Simulation summary

Task: estimate the ωB97M-V//ωB97X-D3(BJ) result for gaseous PtMe (name: methylplatinum).
Answer: ground-state spin multiplicity 2

Q: What does PBE0-D3(BJ)//ωB97X-D3(BJ) give for the gas-phase dissociative electron attachment e⁻ + RuOI → RuI + O⁻ (remark: not checked against measurements; a ground state's spin is unsure)?
A: The thermochemical threshold energy at 0 K is 3.28 eV.